Computed values

Calculations on ordered Cd0.5Zn0.5Se0.5Te0.5 [R3m] with GGA-PBEsol yield an energy of formation of -0.43 eV/atom.
Calculations on Rh3In4 [R-3m] with SCAN (remark: doubtful: it includes the strain energy of another functional's geometry) yield an energy of formation of -0.49 eV/atom.
With MACE-MPA-0 (machine-learned potential), we obtain for Mn2W5 [C2/m] an energy of formation of 0.11 eV/atom.
Calculations on PdGa2F8 [C2/m] with r²SCAN+rVV10 yield an energy of formation of -2.26 eV/atom.
With PET-OMat-S (machine-learned potential), we obtain for Nb4Pt3Rh [Pmmm] an energy of formation of -0.59 eV/atom.
Calculations on CsGaO2 [Fd-3m] with GGA-PBEsol yield an energy of formation of -1.79 eV/atom.
With PET-OMat-S (machine-learned potential), we obtain for Cd3Pb2Se3TeS [Cm] an energy of formation of -0.49 eV/atom.
With GGA-PBEsol, we obtain for Sr12Ag2MgIn [Cmmm] an energy of formation of -0.11 eV/atom.
With rVV10, we obtain for C3H5NSe2 [P-1] an energy of formation of -0.01 eV/atom.
With MACE-MPA-0 (machine-learned potential), we obtain for Sr2ScNbO6 [C2/m] an energy of formation of -3.25 eV/atom.
Calculations on Hf5W2 [R-3m] with GGA-PBEsol yield an energy of formation of 0.15 eV/atom.
With RPA@r²SCAN, we obtain for TaWIrPt5 [Amm2] an energy of formation of -0.47 eV/atom.
Calculations on selenium disulphide (SeS2) [R-3m] with RPA@r²SCAN yield an energy of formation of 0.29 eV/atom.
With r²SCAN-L, we obtain for C13P2 [R-3m] (remark: doubtful: it includes the strain energy of another functional's geometry) an energy of formation of 0.76 eV/atom.
Calculations on C30H20OTe [P-1] with LDA (remark: doubtful: it includes the strain energy of another functional's geometry) yield an energy of formation of 0.03 eV/atom.
Calculations on Hf3Cr2C2N3 [I4mm] with PET-OMat-S (machine-learned potential) yield an energy of formation of -0.93 eV/atom.